Calculated properties

Within r²SCAN+rVV10, the reaction [C6H6N]* + Ru(tmm)(CO)3 → [C6H6N]Ru(tmm)(CO)2* + CO (Ru(tmm)(CO)3 = tricarbonyl(trimethylenemethane)ruthenium) at a full inhibitor layer of aniline (bound by aniline → C6H6N* + H*; 1.4 per nm²) on dried amorphous SiO2 surface exposing strained Si sites (free OH density 1.4 nm⁻²) (supercell area of 1.45 nm²) (remark: not checked against measurements; an unconfirmed saddle; one patch of a glass that a learned potential made; the slab has a lower form) is found to have a transition-state energy (relative to the separated reactants) of 1.21 eV and an activation barrier (from the adsorbed state) of 1.89 eV.

An O atom (neighbours Ga at 1.84 Å (which has 4 O), Ga at 1.89 Å (3 O), Zn at 1.92 Å (5 O); 2.82 Å from the defect) at an O vacancy (charge +1; the missing O was bonded to 1 In and 3 Ga; nearest metals Ga at 2.0 Å, Ga at 2.3 Å, Ga at 2.4 Å, In at 2.5 Å and Ga at 3.7 Å) in amorphous form of InGaZnO4 was studied in HSE06 on r²SCAN geometries (remark: not checked against measurements; a learned potential made the glass; it may ionize in a larger cell; this form is never the stable one in HSE06), where its isotropic ¹⁷O hyperfine coupling equals -65.7 MHz, its principal ¹⁷O hyperfine value (smallest in size) equals -57.7 MHz, its principal ¹⁷O hyperfine value (middle in size) equals -58.2 MHz and its principal ¹⁷O hyperfine value (largest in size) equals -81.1 MHz.